hybrid DFT (HSE06) gives BaMg2O3 [Immm] a computed minimum vertical band gap of 4.921 eV.